Q: What does PBEsol give for the (100) face of IrO2 (P4_2/mnm) (11.4 Å film) (remark: doubtful: it includes the strain energy of another functional's geometry)?
A: The surface energy per unit area is 2.35 J/m².

Task: estimate the PBE result for the (11-20) surface of wurtzite InP (P63mc) (8.4 Å film).
Answer: surface energy per unit area 0.50 J/m²
When InP (F-43m) is measured, the surface energy is 0.86 J/m² (single crystal, (110) face, indentation bend fracture).

Task: estimate the revPBE result for the (11-20) surface of GaVC2 (P63mc) (4.9 Å film) (remark: doubtful: it includes the strain energy of another functional's geometry).
Answer: surface energy per unit area 1.70 J/m²

Task: estimate the BLYP result for the (001) face of NaCl-type CrTe (8.6 Å film) (remark: doubtful: it includes the strain energy of another functional's geometry).
Answer: surface energy per unit area 0.11 J/m²

Q: What does LDA give for the (0001) face of hexagonal CrSi2 (6.3 Å film) (remark: doubtful: it includes the strain energy of another functional's geometry)?
A: The surface energy per unit area is 2.25 J/m².

Q: What does PBEsol give for the (010) face of TiGeSi (C2/c) (8.3 Å film) (remark: doubtful: it includes the strain energy of another functional's geometry)?
A: The surface energy per unit area is 1.69 J/m².

Q: What does r2SCAN give for the (110) face of Au2CuSn (P4mm) (7.5 Å film) (remark: doubtful: it includes the strain energy of another functional's geometry)?
A: The surface energy per unit area is 0.52 J/m².

Q: What does SevenNet-0 (machine-learned potential) give for the (110) face of CaH2 (Fm-3m) (17.1 Å film)?
A: The surface energy per unit area is 0.59 J/m².

Task: estimate the rev-vdW-DF2 result for the (010) face of InGa2N3 (Imm2) (10.0 Å film) (remark: doubtful: it includes the strain energy of another functional's geometry).
Answer: surface energy per unit area 1.85 J/m²

Task: estimate the PBEsol+D3(BJ) result for the (110) surface of cubic BaCl2 (Fm-3m) (7.7 Å film).
Answer: surface energy per unit area 0.50 J/m²

Task: estimate the rev-vdW-DF2 result for the (11-20) face of ScNbC2 (R-3m) (4.8 Å film) (remark: doubtful: it includes the strain energy of another functional's geometry).
Answer: surface energy per unit area 3.42 J/m²

Q: What does WC give for the (001) face of AuAl (Pnma) (6.3 Å film) (remark: doubtful: it includes the strain energy of another functional's geometry)?
A: The surface energy per unit area is 1.46 J/m².

Task: estimate the MACE-MPA-0 (machine-learned potential) result for the (101) face of tetragonal WSi2 (6.0 Å film).
Answer: surface energy per unit area 2.18 J/m²

Task: estimate the SevenNet-l3i5 (machine-learned potential) result for the (010) face of ZrGe2SiO8 (Cmmm) (9.6 Å film).
Answer: surface energy per unit area 0.83 J/m²

Task: estimate the PET-MAD-S 1.6 (machine-learned potential) result for the (100) face of TiSi (Cmmm) (12.7 Å film).
Answer: surface energy per unit area 1.73 J/m²

Task: estimate the r2SCAN result for the (11-20) face of InAl2Sb3 (P3m1) (4.4 Å film).
Answer: surface energy per unit area 0.46 J/m²

Q: What does RPBE give for the (10-10) surface of MgLiP (P-62m) (22.7 Å film) (remark: doubtful: it includes the strain energy of another functional's geometry)?
A: The surface energy per unit area is 0.81 J/m².

Task: estimate the r2SCAN result for the (001) face of B20 RuSi (7.0 Å film).
Answer: surface energy per unit area 2.31 J/m²

Task: estimate the PBEsol result for the (100) face of Zr5CN4 (C2/m) (9.3 Å film).
Answer: surface energy per unit area 2.86 J/m²

Task: estimate the r2SCAN+rVV10 result for the (100) face of TaVN2 (Imm2) (5.7 Å film) (remark: doubtful: it includes the strain energy of another functional's geometry).
Answer: surface energy per unit area 3.71 J/m²

Q: What does PET-OMat-S (machine-learned potential) give for the (11-20) face of WSiC2 (P6_3mc) (7.8 Å film)?
A: The surface energy per unit area is 1.94 J/m².

Task: estimate the PBE result for the (001) face of white tin (Sn) (6.5 Å film).
Answer: surface energy per unit area 0.32 J/m²
Experiment gives Sn (I41/amd) a mean surface energy of 0.673 J/m² (at melting point, in vacuum, zero creep).

Q: What does PBEsol give for the (001) surface of B20 CoGe (P213) (9.3 Å film) (remark: doubtful: it includes the strain energy of another functional's geometry)?
A: The surface energy per unit area is 1.60 J/m².

Q: What does LDA give for the (100) face of TaSiAs (P4/nmm) (7.0 Å film) (remark: doubtful: it includes the strain energy of another functional's geometry)?
A: The surface energy per unit area is 2.24 J/m².

Task: estimate the EAM (force field) result for the (100) face of D022 TaAl3 (3.9 Å film).
Answer: surface energy per unit area 1.14 J/m²

Q: What does PBE give for the (11-20) face of PtCuAl3 (P3m1) (4.2 Å film) (remark: doubtful: it includes the strain energy of another functional's geometry)?
A: The surface energy per unit area is 1.20 J/m².

Q: What does PBE give for the (11-20) face of ScIn2GaO6 (P-6m2) (6.9 Å film)?
A: The surface energy per unit area is 1.04 J/m².

Q: What does PW91 give for the (11-20) face of ordered Cd0.5Zn0.5Se (P3m1) (4.1 Å film) (remark: doubtful: it includes the strain energy of another functional's geometry)?
A: The surface energy per unit area is 0.19 J/m².

Task: estimate the PET-OMat-S (machine-learned potential) result for the (010) surface of Si3CSn2 (Imm2) (11.8 Å film).
Answer: surface energy per unit area 0.98 J/m²

Q: What does PET-OMat-S (machine-learned potential) give for the (001) face of AgAl (I4_1/amd) (6.3 Å film)?
A: The surface energy per unit area is 0.93 J/m².

Task: estimate the PBEsol result for the (010) face of Hf2Zr3C2N3 (Immm) (9.1 Å film).
Answer: surface energy per unit area 1.69 J/m²

Q: What does PBEsol+D3(BJ) give for the (010) face of LiBC5 (Amm2) (7.6 Å film) (remark: doubtful: it includes the strain energy of another functional's geometry)?
A: The surface energy per unit area is 3.83 J/m².